Computed values

We ran r2SCAN on As2O5Zr (Cmc2_1, No. 36) and found that its frequency of the lowest Γ-point optical mode (negative values denote imaginary frequencies) is 34.14 1/cm, its relative permittivity ε_r (electronic contribution, averaged over directions) is 3.955 and its long-wavelength index of refraction (isotropic average) is 1.989.

We ran HSE06 on CsCaI3 (cesium calcium iodide) (Cmcm, No. 63) and found that its frequency of the lowest Γ-point optical mode (negative values denote imaginary frequencies) is 29.58 1/cm.

When Cu2LaLuO2Se2 (P4mm, No. 99) (uniaxial [100] strain of -1.6%) is calculated with r²SCAN+D4, the frequency of the lowest Γ-point optical mode (negative values denote imaginary frequencies) is 52.05 1/cm, the relative permittivity ε_r (electronic contribution, averaged over directions) is 7.320 and the long-wavelength index of refraction (isotropic average) is 2.705.

When V3Al (Pm-3n) (-0.75% uniaxial strain along [110]) is calculated with r2SCAN, the frequency of the lowest Γ-point optical mode (negative values denote imaginary frequencies) is -28.05 1/cm.

We ran r2SCAN on Mg6TiO8 (magnesium titanium oxide) (Fm-3m, No. 225) and found that its frequency of the lowest Γ-point optical mode (negative values denote imaginary frequencies) is 195.8 1/cm, its relative permittivity ε_r (electronic contribution, averaged over directions) is 3.306, its long-wavelength index of refraction (isotropic average) is 1.818 and its birefringence (n_e − n_o) is 0.000.

When AuIn3As2Te2 (P-4m2) (on the lattice of AgIn3As2Te2) is calculated with r2SCAN, the frequency of the lowest Γ-point optical mode (negative values denote imaginary frequencies) is 16.04 1/cm.

We ran rigid-ion Morse (force field) on Sr3Ti2ZrO9 (P-3m1) and found that its frequency of the lowest Γ-point optical mode (negative values denote imaginary frequencies) is 109.0 1/cm.

When LuHfNbO6 (P-31c) is calculated with r2SCAN, the frequency of the lowest Γ-point optical mode (negative values denote imaginary frequencies) is 49.17 1/cm, the relative permittivity ε_r (electronic contribution, averaged over directions) is 4.516, the long-wavelength index of refraction (isotropic average) is 2.125 and the birefringence (n_e − n_o) is -0.239.

When intermetallic ScPt2Zn (I4/mmm, No. 139) (-2.25% strain along [100], no Poisson relaxation) is calculated with MACE-MPA-0 (machine-learned potential), the frequency of the lowest Γ-point optical mode (negative values denote imaginary frequencies) is 95.67 1/cm.

We ran PBE0 on alpha-O5V2 (Pmmn, No. 59) (+4.5% strain along [010], no Poisson relaxation) (remark: doubtful: it relaxed to a cell whose proportions differ from the given one's by over 8%) and found that its frequency of the lowest Γ-point optical mode (negative values denote imaginary frequencies) is 64.50 1/cm.

We ran r2SCAN on PbTe (lead telluride) (P4_2/mnm, No. 136) (using the HgTe cell parameters) and found that its frequency of the lowest Γ-point optical mode (negative values denote imaginary frequencies) is -60.75 1/cm.

When ordered In0.5Ga0.25Al0.25Sb (Pm, No. 6) is calculated with PET-MAD-S 1.6 (machine-learned potential), the frequency of the lowest Γ-point optical mode (negative values denote imaginary frequencies) is 33.13 1/cm.

When Br6PdSe2 (P-1, No. 2) is calculated with rVV10, the frequency of the lowest Γ-point optical mode (negative values denote imaginary frequencies) is 38.72 1/cm.

When ordered ZnS0.2Te0.8 (R3m, No. 160) (strained +2.25% in shear between [11-20] and [0001]) is calculated with r2SCAN, the frequency of the lowest Γ-point optical mode (negative values denote imaginary frequencies) is 31.27 1/cm.

When alpha-NiS is calculated with HSEsol, the frequency of the lowest Γ-point optical mode (negative values denote imaginary frequencies) is 120.1 1/cm.

We ran PBEsol on CsZn4BiAs2 (P4/mmm) (at 1 GPa) and found that its frequency of the lowest Γ-point optical mode (negative values denote imaginary frequencies) is -37.38 1/cm.